Calculated properties

When ordered In0.4Ga0.4Al0.2P (space group R3m, no. 160) ((0001) plane strained biaxially by -2.4%) is calculated with r2SCAN+rVV10, the calculated bandgap energy is 1.21 eV.
When MgZn2HgSe4 (space group Pmm2) (+1% biaxial strain in the (001) plane, other dimensions held) is calculated with WC, the calculated Eg (direct) is 0.527 eV.